Calculations on MeOH adsorbed on hydroxylated α-Al2O3(0001), with 15.3 bridging OH per nm² (intact molecule, surface coverage 0.73 nm^-2) with r2SCAN+rVV10 yield a surface deformation energy of 0.07 eV, a deformation energy of the adsorbate of 0.03 eV, an E_int between the deformed adsorbate and surface of -0.83 eV, a dispersion component of the adsorption energy from the nonlocal correlation functional of -0.15 eV, a zero-point energy change upon adsorption (ΔZPE) of 0.05 eV and a top harmonic vibrational wavenumber of the adsorbate of 3175 cm⁻¹. Calculations on Mn(EtCp)2 adsorbed on α-cristobalite SiO2(101) with 4.9 single silanols per nm² (coverage 0.61 per nm², intact) with r2SCAN+rVV10 yield a surface deformation energy of 0.17 eV, a deformation energy of the adsorbate of 0.09 eV, an E_int between the deformed adsorbate and surface of -1.27 eV and a dispersion component of the adsorption energy from the nonlocal correlation functional of -0.56 eV. Calculations on COS on clean W(110) (intact molecule, surface coverage 0.88 nm^-2) with r2SCAN+rVV10 (remark: at best metastable, as a reacted form is lower in r2SCAN+rVV10) yield a surface deformation energy of 0.32 eV, a deformation energy of the adsorbate of 4.94 eV, an E_int between the deformed adsorbate and surface of -8.41 eV, a dispersion component of the adsorption energy from the nonlocal correlation functional of -0.39 eV, a zero-point energy change upon adsorption (ΔZPE) of -0.01 eV and a top harmonic vibrational wavenumber of the adsorbate of 996 cm⁻¹. With r2SCAN+rVV10, we obtain for octafluorocyclobutane adsorbed on bare Ge(100), with buckled dimers (p(2×2)) (coverage 0.78 per nm², intact) a surface deformation energy of 0.00 eV, a deformation energy of the adsorbate of 0.01 eV, an E_int between the deformed adsorbate and surface of -0.43 eV and a dispersion component of the adsorption energy from the nonlocal correlation functional of -0.31 eV. With r2SCAN+rVV10, we obtain for HfCl4 bound to hydroxylated monoclinic ZrO2(-111), areal density of bridging OH 4.5/nm² (intact molecule, surface coverage 0.75 nm^-2) (remark: a bond of the surface opens) a surface deformation energy of 1.72 eV, a deformation energy of the adsorbate of 1.96 eV, an E_int between the deformed adsorbate and surface of -7.14 eV, a dispersion component of the adsorption energy from the nonlocal correlation functional of -0.59 eV, a zero-point energy change upon adsorption (ΔZPE) of 0.03 eV and a top harmonic vibrational wavenumber of the adsorbate of 352 cm⁻¹. Calculations on Hf(NEtMe)4 adsorbed on Mo(110), with half a layer of O in threefold hollows (2×1) (intact molecule, surface coverage 0.55 nm^-2) with r2SCAN+rVV10 (remark: at best metastable, as a reacted form is lower in r2SCAN+rVV10) yield a surface deformation energy of 0.73 eV, a deformation energy of the adsorbate of 2.61 eV, an E_int between the deformed adsorbate and surface of -5.69 eV and a dispersion component of the adsorption energy from the nonlocal correlation functional of -1.52 eV. Calculations on hexafluoroacetylacetone (enol) adsorbed on bare CoSi2(111), ending in a Si-Co-Si trilayer (intact molecule, surface coverage 0.91 nm^-2) with r2SCAN+rVV10 yield a surface deformation energy of 0.67 eV, a deformation energy of the adsorbate of 3.05 eV, an E_int between the deformed adsorbate and surface of -5.29 eV and a dispersion component of the adsorption energy from the nonlocal correlation functional of -0.69 eV. With r2SCAN+rVV10, we obtain for HF/Si0.5Ge0.5(100)-p(2×2), bare surface, buckled dimers (intact molecule, surface coverage 0.82 nm^-2) (remark: one random arrangement of the alloy) a surface deformation energy of 0.06 eV, a deformation energy of the adsorbate of 0.03 eV, an E_int between the deformed adsorbate and surface of -0.44 eV, a dispersion component of the adsorption energy from the nonlocal correlation functional of -0.07 eV, a zero-point energy change upon adsorption (ΔZPE) of 0.05 eV and a top harmonic vibrational wavenumber of the adsorbate of 3359 cm⁻¹. Calculations on Si(OEt)4 adsorbed on β-Si3N4(0001) with 6.0 OH and 6.0 NH per nm² (intact molecule, surface coverage 0.67 nm^-2) with r2SCAN+rVV10 (remark: the surface is metastable, as it has a lower form) yield a surface deformation energy of 0.43 eV, a deformation energy of the adsorbate of 0.20 eV, an E_int between the deformed adsorbate and surface of -1.80 eV and a dispersion component of the adsorption energy from the nonlocal correlation functional of -0.61 eV. With r2SCAN+rVV10, we obtain for TaCl5 on hydroxylated m-HfO2(-111) (2.3 terminal OH, 2.3 bridging OH, 2.3 H2O per nm²) (intact molecule, surface coverage 0.76 nm^-2) (remark: a bond of the surface opens) a surface deformation energy of 3.39 eV, a deformation energy of the adsorbate of 1.90 eV, an E_int between the deformed adsorbate and surface of -7.91 eV, a dispersion component of the adsorption energy from the nonlocal correlation functional of -0.71 eV, a zero-point energy change upon adsorption (ΔZPE) of 0.02 eV and a top harmonic vibrational wavenumber of the adsorbate of 371 cm⁻¹. With r2SCAN+rVV10, we obtain for Hf(NEtMe)4 adsorbed on TiN(111), with a full layer of O in the places of the next N (coverage 0.68 per nm², intact) (remark: an idealized termination; a bond of the surface opens) a surface deformation energy of 1.49 eV, a deformation energy of the adsorbate of 0.81 eV, an E_int between the deformed adsorbate and surface of -4.36 eV and a dispersion component of the adsorption energy from the nonlocal correlation functional of -0.90 eV. Calculations on CoCp2 adsorbed on Si(100)-(2×1), with one H on each dimer atom (intact molecule, surface coverage 0.85 nm^-2) with r2SCAN+rVV10 (remark: the gap nearly closes, so it's sensitive to the cell and method) yield a surface deformation energy of 0.00 eV, a deformation energy of the adsorbate of 0.00 eV, an E_int between the deformed adsorbate and surface of -0.50 eV and a dispersion component of the adsorption energy from the nonlocal correlation functional of -0.39 eV. With r2SCAN+rVV10, we obtain for Hf(NEtMe)4 adsorbed on bare cubic TaN(100), distorted (intact molecule, surface coverage 0.65 nm^-2) (remark: the thin slab distorts; the surface is metastable, as it has a lower form) a surface deformation energy of 0.79 eV, a deformation energy of the adsorbate of 2.61 eV, an E_int between the deformed adsorbate and surface of -7.32 eV and a dispersion component of the adsorption energy from the nonlocal correlation functional of -1.56 eV. Calculations on SiH2I2 on unpassivated NiSi(010) in Pnma notation (short axis = b) (intact molecule, surface coverage 0.89 nm^-2) with r2SCAN+rVV10 (remark: partly dissociated, with a bond stretched by over 18%; the thin slab distorts; the surface is metastable, as it has a lower form; at best metastable, as a reacted form is lower in r2SCAN+rVV10) yield a surface deformation energy of 0.13 eV, a deformation energy of the adsorbate of 3.04 eV, an E_int between the deformed adsorbate and surface of -5.59 eV, a dispersion component of the adsorption energy from the nonlocal correlation functional of -0.57 eV, a zero-point energy change upon adsorption (ΔZPE) of -0.01 eV and a top harmonic vibrational wavenumber of the adsorbate of 2211 cm⁻¹. With r2SCAN+rVV10, we obtain for SiMe2(NMe2)2 adsorbed on bare β-Mo2N(001) (coverage 0.69 per nm², intact) (remark: the surface is metastable, as it has a lower form) a surface deformation energy of 0.21 eV, a deformation energy of the adsorbate of 0.84 eV, an E_int between the deformed adsorbate and surface of -3.11 eV and a dispersion component of the adsorption energy from the nonlocal correlation functional of -0.97 eV. Calculations on SF6 adsorbed on 4H-SiC(0001), with one H on each top Si atom (coverage 1.02 per nm², intact) with r2SCAN+rVV10 yield a surface deformation energy of 0.00 eV, a deformation energy of the adsorbate of 0.00 eV, an E_int between the deformed adsorbate and surface of -0.17 eV and a dispersion component of the adsorption energy from the nonlocal correlation functional of -0.15 eV. With r2SCAN+rVV10, we obtain for EtSH adsorbed on bare amorphous InGaZnO4 (coverage 0.86 per nm², intact) (remark: one small patch, and a learned potential made the glass; at best metastable, as a reacted form is lower in r2SCAN+rVV10) a surface deformation energy of 0.25 eV, a deformation energy of the adsorbate of 0.02 eV, an E_int between the deformed adsorbate and surface of -1.45 eV and a dispersion component of the adsorption energy from the nonlocal correlation functional of -0.31 eV. Calculations on atomic H adsorbed on fluorinated anatase TiO2(101), with 5.2 terminal F and 5.2 bridging F per nm² (coverage of 0.86 nm⁻²) with r2SCAN+rVV10 (remark: a self-trapped state could be lower; the gap nearly closes, so it's sensitive to the cell and method) yield a surface deformation energy of 1.70 eV, an E_int between the deformed adsorbate and surface of -3.93 eV, a dispersion component of the adsorption energy from the nonlocal correlation functional of -0.01 eV, a zero-point energy change upon adsorption (ΔZPE) of 0.32 eV and a top harmonic vibrational wavenumber of the adsorbate of 3510 cm⁻¹. Calculations on Y(EtCp)3 adsorbed on bare Cu(111) (intact molecule, surface coverage 0.67 nm^-2) with r2SCAN+rVV10 yield a surface deformation energy of 0.05 eV, a deformation energy of the adsorbate of 0.32 eV, an E_int between the deformed adsorbate and surface of -1.96 eV and a dispersion component of the adsorption energy from the nonlocal correlation functional of -1.10 eV. With r2SCAN+rVV10, we obtain for GaMe3 adsorbed on fluorinated wurtzite ZnO(10-10), with 11.9 F per nm² (coverage 0.75 per nm², intact) (remark: partly dissociated, with a bond stretched by over 18%; the surface is metastable, as it has a lower form; at best metastable, as a reacted form is lower in r2SCAN+rVV10; a bond of the surface opens) a surface deformation energy of 1.58 eV, a deformation energy of the adsorbate of 1.75 eV, an E_int between the deformed adsorbate and surface of -4.40 eV and a dispersion component of the adsorption energy from the nonlocal correlation functional of -0.28 eV. Calculations on RuCpEt(CO)2 adsorbed on bare RuO2(110) (intact molecule, surface coverage 0.85 nm^-2) with r2SCAN+rVV10 (remark: the slab's magnetism is unchecked; the slab's magnetism is probably much exaggerated) yield a surface deformation energy of 0.09 eV, a deformation energy of the adsorbate of 0.16 eV, an E_int between the deformed adsorbate and surface of -2.19 eV and a dispersion component of the adsorption energy from the nonlocal correlation functional of -0.75 eV. Calculations on tricarbonyl(2,3-dimethylbutadiene)ruthenium adsorbed on bare α-MoO3(010) (intact molecule, surface coverage 0.77 nm^-2) with r2SCAN+rVV10 (remark: the gap nearly closes, so it's sensitive to the cell and method) yield a surface deformation energy of 0.05 eV, a deformation energy of the adsorbate of 0.02 eV, an E_int between the deformed adsorbate and surface of -0.70 eV and a dispersion component of the adsorption energy from the nonlocal correlation functional of -0.49 eV.